compound; symmetry; system; functional; remark; result
PtTe; P63/mmc; (10-10) surface, 7.3 Å film; DFT (PBE); -; vacuum work function 4.46 eV
Si₄Ge₃C; No. 215; V(Ge)⁰, calculated in a cell of 32 atoms; DFT (PBE); -; "average nearest-neighbor outward relaxation at the defect site -0.422 Å; maximum host-atom displacement 0.474 Å"
(110)-oriented zinc blende boron monophosphide surface; No. 216; 20.9 Å thick film; DFT (PBE); -; E_surf 1.96 J/m2
manganese monophosphide (MnP); -; (100) film, ~10 Å thick, outermost P replaced by B; r2SCAN meta-GGA; doubtful; vacuum work function 4.79 eV
FeRuTaSc; No. 99; -; SevenNet-l3i5 (machine-learned potential); -; cell volume per atom 15.5 A^3/atom
α-Ga4GeO8; C2/m; neutral O vacancy (next to 1 Ga and 2 Ge), 26-atom cell; PBE+D3(BJ); -; "calculated largest energy gap near the Fermi level 2.363 eV; calculated electronic gap between occupied and empty levels 2.363 eV"
WSSe; No. 160; sheet, thickness 1 layer; PBE+D3(BJ); doubtful; ionisation energy 5.02 eV
hafnium zirconate (HfZrO₄); No. 11; (010) surface plane, 3.6 Å thick film; PBE0@PBE; -; electron affinity 1.47 eV
(112̄0)-oriented YKS₂ surface; No. 166; 10.1 Å thick film; HSE06@PBE; -; calculated Eg^dir 3.218 eV
Mn₂ZnSe₄; No. 141; Mn(Zn)⁰, relative to the pure elements, supercell of 28 atoms; MACE-MPA-0 (machine-learned potential); -; defect formation enthalpy ΔHf 0.41 eV
SnNaP; No. 186; -; PET-MAD-S 1.6 (machine-learned potential); -; cell volume per atom 25.2 A^3/atom
NiLiP; No. 129; -; PET-OMat-S (machine-learned potential); -; E_form -0.63 eV atom⁻¹
Zn₅CdS₆; No. 156; -; DFT-LDA; -; incompressibility 82 GPa
AlGaN₂; No. 160; -; rSCAN; -; calculated Eg^dir 3.022 eV
FeLiSSe; No. 156; -; DFT-LDA; -; E_form -0.57 eV atom⁻¹
(112̄0)-oriented ZnMnS₂ surface; No. 156; 7.7 Å thick film; r2SCAN meta-GGA; not the ground state; "avg. NN distance rNN 2.307 Å; slab thickness between the outermost nuclei 6.207 Å; minimum distance between any two atoms 2.244 Å"